First-principles data

In2AsBi (space group P4mm, #99), freestanding sheet, 1 layer thick | PBEsol+D3 (remark: doubtful) | WF: 4.16 eV
VFe2Co (space group P4/mmm, #123), (110) surface plane, 8.1 Å thick film | GGA-PBEsol (remark: doubtful) | WF: 4.93 eV
BaPbSn2F8, neutral F monovacancy (site 3 of 4) in a sheet, supercell size: 24 atoms | HSE03 (remark: doubtful) | WF: 3.03 eV
NbWO4 (space group Cmmm, #65), (010) surface plane, 3.5 Å thick film | DFT-LDA | WF: 5.25 eV
PdTe2 (space group P-3m1, #164), (10-10) surface plane, 17.7 Å thick film | GGA-PBE | WF: 4.73 eV
BaPSe3 (space group P2_1/c, #14), (010) surface plane, 12.2 Å thick film | PBE+D3 | WF: 4.31 eV
cubic ZrN, (110) surface plane, 11.4 Å thick film | GGA-PBEsol | WF: 2.93 eV; vs experiment: ZrN (Fm-3m): work function 3.9 eV
WP2 (space group C2/m), (100) surface, 11.1 Å film | GGA-PBEsol | WF: 4.70 eV
NbWSe4 (space group Cm, #8), freestanding sheet, 2-layer | r2SCAN+SOC | WF: 5.53 eV
Mo, (111)-cut slab, t ≈ 13 Å, outermost Mo atoms replaced with In | GGA-PBE | WF: 4.39 eV
half-Heusler HfNiSn, (110) surface plane, 10.8 Å thick film | LAK | WF: 4.32 eV
ScPdZnAl (space group F-43m), (110) surface, 6.8 Å film | GGA-PBEsol | WF: 4.06 eV
PbCdTe2 (space group P6_3mc, #186), freestanding sheet, 2-layer | rVV10 (remark: doubtful) | WF: 3.05 eV
Re3N (space group P-6m2, #187), (11-20) surface plane, 4.2 Å thick film | DFT-LDA | WF: 4.84 eV
SrSnP, (100)-cut slab, about 9 Å thick, orientation given in the ordered crystal's axes, with aluminum in place of the outermost tin | GGA-PBE | WF: 2.65 eV
CuSnO2 (space group P4mm, #99), freestanding sheet, 2-layer | PBE+D3 (remark: doubtful: the k-mesh, or the interpolation on it, may be too coarse) | WF: 5.07 eV
TiTaSi4 (space group Amm2), (010) surface, 7.1 Å film | AM05 | WF: 4.44 eV
Zn2Al3 (space group Immm), (010) surface, 14.2 Å film | GGA-PBEsol | WF: 4.06 eV
W4GaS8 (space group F-43m, #216), (001) surface plane, 9.8 Å thick film | GGA-PBEsol | WF: 4.62 eV
LiPd2Sb (space group Fm-3m, #225), (110) surface plane, 6.8 Å thick film | WC | WF: 4.14 eV
CoNiGeSi (space group P2_1, #4), (001) surface plane, 9.1 Å thick film | GGA-PBE | WF: 4.32 eV
W2Mo3 (space group C2/m, #12), (100) surface plane, 19.2 Å thick film | GGA-PBEsol | WF: 4.18 eV
bct In, (001) surface plane, 20.2 Å thick film | GGA-PBEsol | WF: 4.06 eV; vs experiment: In (I4/mmm): work function 4.09 eV (polycrystal, photoelectric effect)
orthorhombic PdSn, (100) surface plane, 6.1 Å thick film | GGA-PBEsol | WF: 4.32 eV